B impurity in a Σ5(001) twist boundary of FCC Ir, interstitially segregated, 1.35 solute atoms per square nanometre; PBEsol + Landauer transport (remark: the same calculation in r2SCAN missed its lab check on pure metals' clean boundaries; may not be converged); specific resistance added to the clean boundary's: 0.016 fΩ m²; specific resistance: 0.617 fΩ m²; mean electron reflection probability: 55.7 %; Landauer conductance per area: 0.9035 ×10¹⁵ S/m²
hcp Ru (10-13)[1-210] symmetrical tilt grain boundary containing Cl, substitutional at Ru site, 2.25 solute atoms/nm²; r²SCAN + Landauer transport (remark: this method missed its lab check on pure metals' clean boundaries; may not be converged); specific resistance added to the clean boundary's: 0.161 fΩ m²; specific resistance: 0.480 fΩ m²; mean electron reflection probability: 45.7 %; Landauer conductance per area: 0.9536 ×10¹⁵ S/m²
Sc-doped Σ5 (310)[001] symmetric tilt grain boundary in bcc Mo, substitutional at Mo site, 6.37 solute atoms/nm²; r²SCAN + Landauer transport (remark: this method missed its lab check on pure metals' clean boundaries; may not be converged); specific resistance added to the clean boundary's: 0.989 fΩ m²; specific resistance: 1.66 fΩ m²; mean electron reflection probability: 67.1 %; Landauer conductance per area: 0.4047 ×10¹⁵ S/m²
C at the Σ19 (116)[1-10] symmetric tilt grain boundary in bcc W, interstitial, 3.23 solute atoms per nm²; PBEsol + Landauer transport (remark: the same calculation in r2SCAN missed its lab check on pure metals' clean boundaries; the functionals differ widely on the added resistance; may not be converged); specific resistance added to the clean boundary's: -0.060 fΩ m²; specific resistance: 1.13 fΩ m²; mean electron reflection probability: 51.9 %; Landauer conductance per area: 0.4611 ×10¹⁵ S/m²
Ta at the Σ9 symmetric tilt GB in fcc Rh with boundary plane (114) and tilt axis [1-10], substitutional at Rh site, 0.82 solute atoms/nm²; PBEsol + Landauer transport (remark: the same calculation in r2SCAN missed its lab check on pure metals' clean boundaries; may not be converged); specific resistance added to the clean boundary's: 0.040 fΩ m²; specific resistance: 0.459 fΩ m²; mean electron reflection probability: 52.0 %; Landauer conductance per area: 1.132 ×10¹⁵ S/m²
Al substituting for Cu at the Σ5 (310)[001] symmetric tilt grain boundary in θ-CuAl2, solute coverage 1.1 atoms/nm²; r²SCAN + Landauer transport (remark: this method missed its lab check on pure metals' clean boundaries; may include another fault beside the boundary; the solute hardly binds there; the solute's site lies off the boundary plane; may not be converged); specific resistance added to the clean boundary's: 0.044 fΩ m²; specific resistance: 0.546 fΩ m²; mean electron reflection probability: 33.6 %; Landauer conductance per area: 0.6152 ×10¹⁵ S/m²
L12 Al3Sc Σ5 (310)[001] STGB containing Mo substituted for Sc, solute coverage 0.95 atoms/nm²; PBEsol + Landauer transport (remark: the same calculation in r2SCAN missed its lab check on pure metals' clean boundaries; may not be converged); specific resistance added to the clean boundary's: 0.11 fΩ m²; specific resistance: 1.87 fΩ m²; mean electron reflection probability: 52.0 %; Landauer conductance per area: 0.2788 ×10¹⁵ S/m²
substitutional Ru on the Al site of the Σ9(221)[1-10] symmetric tilt grain boundary in CsCl-type NiAl, solute coverage 4.06 atoms/nm²; PBEsol + Landauer transport (remark: the same calculation in r2SCAN missed its lab check on pure metals' clean boundaries; a lower structure may exist; may not be converged); specific resistance added to the clean boundary's: 0.37 fΩ m²; specific resistance: 1.43 fΩ m²; mean electron reflection probability: 60.3 %; Landauer conductance per area: 0.4217 ×10¹⁵ S/m²
P replacing Si at the (101) twin boundary of C54-type TiSi2, 1.24 solute atoms nm⁻², cell setting with a shortest and c longest; LAK + Landauer transport (remark: the same calculation in r2SCAN missed its lab check on pure metals' clean boundaries; the solute hardly binds there; the solute's site lies off the boundary plane; may not be converged); specific resistance added to the clean boundary's: 0.107 fΩ m²; specific resistance: 1.07 fΩ m²; mean electron reflection probability: 41.0 %; Landauer conductance per area: 0.3821 ×10¹⁵ S/m²
substitutional W on the Ru site at the Σ7(321)[-111] symmetric tilt grain boundary in CsCl-type RuAl, solute coverage 3.0 atoms/nm²; r²SCAN + Landauer transport (remark: this method missed its lab check on pure metals' clean boundaries; the solute changed the boundary's structure; may not be converged); specific resistance added to the clean boundary's: 0.48 fΩ m²; specific resistance: 1.60 fΩ m²; mean electron reflection probability: 68.6 %; Landauer conductance per area: 0.4296 ×10¹⁵ S/m²